DFT-r2SCAN gives an O atom (bonded to 3 In and 1 Zn; 2.48 Å from the defect) at an O vacancy (charge +2; the missing O was bonded to 1 In, 1 Ga and 2 Zn; nearest metals Ga at 2.3 Å, Zn at 2.3 Å, Zn at 2.5 Å, In at 2.6 Å and Zn at 3.1 Å) in amorphous mixed oxide of indium, gallium and zinc in the atomic proportions 3:2:1 (remark: such values missed their lab check; a learned potential made the glass) an electric quadrupole coupling constant C_Q of the O-17 nucleus of -1.98 MHz and an electric field gradient asymmetry parameter of 0.65.
HSE06 on r2SCAN geometries predicts that an O atom (bonded to 3 Ga; 3.49 Å from the defect) at an O vacancy holding two H (charge 0; as two H on metals; the missing O was bonded to 1 In, 2 Ga and 1 Zn; nearest metals Ga at 2.0 Å, Ga at 2.2 Å, In at 2.3 Å, Zn at 2.8 Å and Ga at 3.4 Å) in amorphous mixed oxide of indium, gallium and zinc in the atomic proportions 2:3:1 (remark: such values missed their lab check; a learned potential made the glass) has an electric quadrupole coupling constant C_Q of the O-17 nucleus of 4.90 MHz.
LAK on r2SCAN geometries gives an O atom (bonded to 3 Ga at 1.88 to 1.95 Å) in amorphous-phase Ga2O3 (defect-free, quenched sample 8) (remark: such values missed their lab check; a learned potential made the glass) an electric quadrupole coupling constant C_Q of the O-17 nucleus of 4.52 MHz.
HSE06 on r2SCAN geometries predicts that an O atom (bonded to 2 Ga and 1 Zn; 2.73 Å from the defect) at an O vacancy holding two H (charge +2; as one H on metal and a hydroxyl; the missing O was bonded to 3 Ga; nearest metals Ga at 1.8 Å, Ga at 1.8 Å, Ga at 2.5 Å, Ga at 3.3 Å and Ga at 3.4 Å) in amorphous ternary oxide containing gallium and zinc in a mole ratio of 5 to 1 (remark: such values missed their lab check; a learned potential made the glass) has an electric quadrupole coupling constant C_Q of the O-17 nucleus of 5.89 MHz.
HSE06 on r2SCAN geometries gives an O atom (bonded to 1 Ga and 2 Zn; to 1 Ga and 3 Zn without the defect; 3.06 Å from the defect) at an O vacancy with one H 2.8 Å away (charge -1; as H on metal; the missing O was bonded to 1 Ga and 2 Zn; the metals nearest to the vacant site are Zn at 1.5 Å, Ga at 1.6 Å, Zn at 1.9 Å, Zn at 3.2 Å and Zn at 3.5 Å) in amorphous Ga-Zn oxide (Ga:Zn = 1:5) (remark: such values missed their lab check; a learned potential made the glass; metals trap two of the electrons, and in HSE06 such forms are almost never as stable as charge +1) an electric quadrupole coupling constant C_Q of the O-17 nucleus of 5.31 MHz.
HSE06 on r2SCAN geometries predicts that an O atom (of a hydroxyl; neighbours Ga at 1.88 Å (which has 4 O), In at 2.10 Å (6 O); H at 0.974 Å; 0.97 Å from the defect) at interstitial H (charge -1; as a hydroxyl; nearest metals Ga at 2.5 Å, Ga at 2.6 Å, In at 2.8 Å, Ga at 2.8 Å and Ga at 3.6 Å) in amorphous In-Ga-Zn oxide (In:Ga:Zn = 1:4:1) (remark: such values missed their lab check; a learned potential made the glass; metals trap two of the electrons, and in HSE06 such forms are almost never as stable as charge +1; the sign means little, as η is near 1) has an electric quadrupole coupling constant C_Q of the O-17 nucleus of 6.79 MHz and an electric field gradient asymmetry parameter of 0.93.
LAK on r2SCAN geometries predicts that an O atom (bonded to 1 In and 3 Ga; to 2 In and 1 Ga without the defect; 3.77 Å from the defect) at an O vacancy (charge +2; the missing O was bonded to 3 Ga; nearest metals Ga at 1.8 Å, Ga at 1.9 Å, Ga at 3.3 Å, Ga at 3.5 Å and Ga at 3.6 Å) in amorphous ternary oxide containing indium and gallium in a mole ratio of 1 to 5 (remark: such values missed their lab check; a learned potential made the glass; includes a lasting rearrangement of the glass) has an electric quadrupole coupling constant C_Q of the O-17 nucleus of -3.35 MHz.
LAK on r2SCAN geometries gives an O atom (bonded to 1 In and 2 Zn; 2.65 Å from the defect) at an O vacancy holding one H (charge -1; as H on metal; the missing O was bonded to 3 In and 1 Zn; nearest metals In at 2.0 Å, Zn at 2.2 Å, In at 2.3 Å, In at 2.3 Å and Ga at 3.0 Å) in amorphous mixed oxide of indium, gallium and zinc in the atomic proportions 3:1:1 (remark: such values missed their lab check; a learned potential made the glass; it may ionize in a larger cell; metals trap two of the electrons, and in HSE06 such forms are almost never as stable as charge +1; includes a lasting rearrangement of the glass) an electric quadrupole coupling constant C_Q of the O-17 nucleus of 3.71 MHz.
r2SCAN with semicore states predicts that an O atom (bonded to 4 Zn at 1.94 to 2.25 Å) in amorphous ternary oxide containing indium and zinc in a mole ratio of 1 to 2 (defect-free, quenched sample 4) (remark: such values missed their lab check; a learned potential made the glass) has an electric quadrupole coupling constant C_Q of the O-17 nucleus of 2.36 MHz.
HSE06 on r2SCAN geometries gives an O atom (bonded to 2 In and 1 Ga; 2.81 Å from the defect) at an O vacancy holding one H (charge +1; as H on metal; the missing O was bonded to 2 In and 2 Zn; nearest metals Zn at 2.0 Å, In at 2.3 Å, In at 2.3 Å, Zn at 3.0 Å and Zn at 3.1 Å) in amorphous In-Ga-Zn oxide (In:Ga:Zn = 2:1:3) (remark: such values missed their lab check; a learned potential made the glass) an electric quadrupole coupling constant C_Q of the O-17 nucleus of 3.99 MHz.
DFT-r2SCAN gives an O atom (bonded to 1 Ga and 2 Zn; 3.41 Å from the defect) at interstitial H (charge +1; as a hydroxyl; nearest metals Zn at 2.2 Å, Zn at 2.5 Å, Ga at 2.7 Å, Zn at 2.7 Å and Ga at 2.8 Å) in amorphous ternary oxide containing gallium and zinc in a mole ratio of 1 to 1 (remark: such values missed their lab check; a learned potential made the glass; includes a lasting rearrangement of the glass) an electric quadrupole coupling constant C_Q of the O-17 nucleus of 4.57 MHz and an electric field gradient asymmetry parameter of 0.32.
LAK on r2SCAN geometries predicts that an O atom (bonded to 3 Zn; 3.36 Å from the defect) at an O vacancy (charge +2; the missing O was bonded to 1 Ga and 3 Zn; nearest metals Ga at 2.1 Å, Zn at 2.4 Å, Zn at 2.4 Å, Zn at 2.6 Å and Zn at 3.3 Å) in amorphous ternary oxide containing gallium and zinc in a mole ratio of 1 to 2 (remark: such values missed their lab check; a learned potential made the glass; includes a lasting rearrangement of the glass) has an electric quadrupole coupling constant C_Q of the O-17 nucleus of -2.49 MHz.
DFT-r2SCAN predicts that an O atom (bonded to 4 In; 3.57 Å from the defect) at interstitial H (charge -1; as a hydroxyl; nearest metals In at 2.5 Å, In at 2.5 Å, In at 2.6 Å, In at 2.8 Å and In at 3.2 Å) in amorphous ternary oxide containing indium and gallium in a mole ratio of 3 to 1 (remark: such values missed their lab check; a learned potential made the glass; metals trap two of the electrons, and in HSE06 such forms are almost never as stable as charge +1; includes a lasting rearrangement of the glass) has an electric quadrupole coupling constant C_Q of the O-17 nucleus of -1.08 MHz and an electric field gradient asymmetry parameter of 0.32.
HSE06 on r2SCAN geometries predicts that an O atom (bonded to 4 In; 3.42 Å from the defect) at interstitial H (charge -1; as a hydroxyl; nearest metals In at 2.6 Å, In at 2.6 Å, In at 2.7 Å, In at 2.8 Å and In at 3.1 Å) in amorphous mixed oxide of indium, gallium and zinc in the atomic proportions 10:1:1 (remark: such values missed their lab check; a learned potential made the glass; it may ionize in a larger cell; metals trap two of the electrons, and in HSE06 such forms are almost never as stable as charge +1) has an electric quadrupole coupling constant C_Q of the O-17 nucleus of -2.22 MHz.
HSE06 on r2SCAN geometries predicts that an O atom (bonded to 1 Ga and 2 Zn; 3.61 Å from the defect) at interstitial H (charge -1; as a hydroxyl; nearest metals Zn at 2.4 Å, Ga at 2.4 Å, Ga at 2.6 Å, Ga at 2.8 Å and Zn at 3.1 Å) in amorphous In-Ga-Zn oxide (In:Ga:Zn = 1:3:6) (remark: such values missed their lab check; a learned potential made the glass; metals trap two of the electrons, and in HSE06 such forms are almost never as stable as charge +1) has an electric quadrupole coupling constant C_Q of the O-17 nucleus of 4.30 MHz.
LAK on r2SCAN geometries gives an O atom (bonded to 2 In and 1 Ga; to 3 In and 1 Ga without the defect; 2.91 Å from the defect) at an O vacancy holding one H (charge -1; as H on metal; the missing O was bonded to 2 In and 1 Ga; nearest metals Ga at 1.9 Å, In at 2.3 Å, In at 2.5 Å, In at 3.6 Å and Ga at 3.7 Å) in amorphous In-Ga oxide (In:Ga = 1:1) (remark: such values missed their lab check; a learned potential made the glass; it may ionize in a larger cell; metals trap two of the electrons, and in HSE06 such forms are almost never as stable as charge +1) an electric quadrupole coupling constant C_Q of the O-17 nucleus of 3.38 MHz.
DFT-r2SCAN gives an O atom (bonded to 1 Ga and 3 Zn; 2.39 Å from the defect) at an O vacancy with one H 2.1 Å away (charge -1; as H on metal; the missing O was bonded to 1 Ga and 3 Zn; the metals nearest to the vacant site are Ga at 1.5 Å, Zn at 1.7 Å, Zn at 1.8 Å, Zn at 2.0 Å and Zn at 3.3 Å) in amorphous mixed oxide of indium, gallium and zinc in the atomic proportions 1:1:2 (remark: such values missed their lab check; a learned potential made the glass; it may ionize in a larger cell; metals trap two of the electrons, and in HSE06 such forms are almost never as stable as charge +1) an electric quadrupole coupling constant C_Q of the O-17 nucleus of -2.61 MHz and an electric field gradient asymmetry parameter of 0.89.
HSE06 on r2SCAN geometries gives an O atom (bonded to 3 In and 1 Zn; 2.82 Å from the defect) at interstitial H (charge -1; as H on metal; nearest metals In at 1.8 Å, In at 1.9 Å, In at 3.0 Å, In at 3.4 Å and Zn at 3.7 Å) in amorphous ternary oxide containing indium and zinc in a mole ratio of 2 to 1 (remark: such values missed their lab check; a learned potential made the glass; usually not the lowest form at this charge; includes a lasting rearrangement of the glass) an electric quadrupole coupling constant C_Q of the O-17 nucleus of 2.39 MHz.
LAK on r2SCAN geometries predicts that an O atom (bonded to 3 Ga at 1.83 to 2.25 Å) in amorphous ternary oxide containing indium and gallium in a mole ratio of 1 to 2 (defect-free, quenched sample 3) (remark: such values missed their lab check; a learned potential made the glass) has an electric quadrupole coupling constant C_Q of the O-17 nucleus of 4.67 MHz.
LAK on r2SCAN geometries predicts that an O atom (bonded to 3 In at 2.06 to 2.08 Å) in amorphous ternary oxide containing indium and gallium in a mole ratio of 2 to 1 (defect-free, quenched sample 7) (remark: such values missed their lab check; a learned potential made the glass) has an electric quadrupole coupling constant C_Q of the O-17 nucleus of 5.25 MHz.
HSE06 on r2SCAN geometries predicts that an O atom (bonded to 1 In and 3 Zn; 2.95 Å from the defect) at interstitial H (charge -1; as H on metal; nearest metals Zn at 1.7 Å, Zn at 1.8 Å, Zn at 2.9 Å, Zn at 2.9 Å and In at 3.1 Å) in amorphous In-Ga-Zn oxide (In:Ga:Zn = 5:1:6) (remark: such values missed their lab check; a learned potential made the glass; usually not the lowest form at this charge) has an electric quadrupole coupling constant C_Q of the O-17 nucleus of 1.30 MHz.
HSE06 on r2SCAN geometries predicts that an O atom (bonded to 1 In and 3 Zn; 3.29 Å from the defect) at an O vacancy holding one H (charge +1; as H on metal; the missing O was bonded to 1 In and 2 Zn; nearest metals Zn at 1.8 Å, Zn at 1.9 Å, In at 2.0 Å, In at 3.2 Å and In at 3.7 Å) in amorphous ternary oxide containing indium and zinc in a mole ratio of 5 to 1 (remark: such values missed their lab check; a learned potential made the glass) has an electric quadrupole coupling constant C_Q of the O-17 nucleus of 3.27 MHz.
LAK on r2SCAN geometries gives an O atom (bonded to 1 In, 1 Ga and 1 Zn at 1.80 to 2.14 Å) in amorphous mixed oxide of indium, gallium and zinc in the atomic proportions 1:2:1 (defect-free, quenched sample 8) (remark: such values missed their lab check; a learned potential made the glass) an electric quadrupole coupling constant C_Q of the O-17 nucleus of 4.93 MHz.
LAK on r2SCAN geometries gives an O atom (of a hydroxyl; neighbours Ga at 2.00 Å (which has 5 O), Ga at 2.14 Å (5 O), Zn at 2.15 Å (4 O); H at 0.976 Å; 0.98 Å from the defect) at interstitial H (charge -1; as a hydroxyl; nearest metals Ga at 2.5 Å, Zn at 2.6 Å, Ga at 2.7 Å, Zn at 2.7 Å and Zn at 2.9 Å) in amorphous ternary oxide containing gallium and zinc in a mole ratio of 2 to 1 (remark: such values missed their lab check; a learned potential made the glass; metals trap two of the electrons; includes a lasting rearrangement of the glass) an electric quadrupole coupling constant C_Q of the O-17 nucleus of -5.97 MHz and an electric field gradient asymmetry parameter of 0.43.
DFT-r2SCAN predicts that an O atom (bonded to 2 Ga and 1 Zn; 2.87 Å from the defect) at interstitial H (charge +1; as a hydroxyl; nearest metals Ga at 2.3 Å, Ga at 2.6 Å, In at 2.8 Å, Zn at 2.9 Å and In at 3.0 Å) in InGaZnO4 quenched into the amorphous state at 3 K ps⁻¹ (remark: such values missed their lab check; a learned potential made the glass; includes a lasting rearrangement of the glass; the sign means little, as η is near 1) has an electric quadrupole coupling constant C_Q of the O-17 nucleus of 5.60 MHz and an electric field gradient asymmetry parameter of 0.99.
LAK on r2SCAN geometries gives an O atom (bonded to 3 In and 1 Zn; 3.79 Å from the defect) at interstitial H (charge -1; as a hydroxyl; nearest metals Ga at 2.3 Å, In at 2.6 Å, In at 2.8 Å, In at 2.8 Å and Ga at 3.0 Å) in amorphous mixed oxide of indium, gallium and zinc in the atomic proportions 3:1:2 (remark: such values missed their lab check; a learned potential made the glass; it may ionize in a larger cell; metals trap two of the electrons, and in HSE06 such forms are almost never as stable as charge +1) an electric quadrupole coupling constant C_Q of the O-17 nucleus of -2.47 MHz.
DFT-r2SCAN gives an O atom (bonded to 1 In, 1 Ga and 2 Zn; 3.24 Å from the defect) at an O vacancy holding one H (charge +1; as H on metal; the missing O was bonded to 1 Ga and 2 Zn; nearest metals Ga at 1.8 Å, Zn at 2.1 Å, Zn at 2.8 Å, Zn at 3.2 Å and Zn at 3.3 Å) in amorphous mixed oxide of indium, gallium and zinc in the atomic proportions 1:1:4 (remark: such values missed their lab check; a learned potential made the glass) an electric quadrupole coupling constant C_Q of the O-17 nucleus of 1.78 MHz and an electric field gradient asymmetry parameter of 0.59.
LAK on r2SCAN geometries gives an O atom (bonded to 1 In and 3 Zn at 1.91 to 2.06 Å) in amorphous mixed oxide of indium, gallium and zinc in the atomic proportions 2:1:2 (defect-free, quenched sample 6) (remark: such values missed their lab check; a learned potential made the glass) an electric quadrupole coupling constant C_Q of the O-17 nucleus of 2.67 MHz.
HSE06 on r2SCAN geometries gives an O atom (bonded to 1 In and 3 Zn; 2.94 Å from the defect) at an O vacancy with one H 2.3 Å away (charge -1; as H on metal; the missing O was bonded to 1 In and 4 Zn; the metals nearest to the vacant site are Zn at 1.5 Å, Zn at 1.7 Å, Zn at 2.0 Å, Zn at 2.4 Å and In at 2.4 Å) in amorphous ternary oxide containing indium and zinc in a mole ratio of 1 to 5 (remark: such values missed their lab check; a learned potential made the glass; it may ionize in a larger cell; metals trap two of the electrons, and in HSE06 such forms are almost never as stable as charge +1) an electric quadrupole coupling constant C_Q of the O-17 nucleus of -3.11 MHz.
r2SCAN with semicore states gives an O atom (bonded to 2 Ga and 1 Zn at 1.83 to 1.96 Å) in amorphous mixed oxide of indium, gallium and zinc in the atomic proportions 1:3:2 (defect-free, quenched sample 8) (remark: such values missed their lab check; a learned potential made the glass) an electric quadrupole coupling constant C_Q of the O-17 nucleus of 5.95 MHz.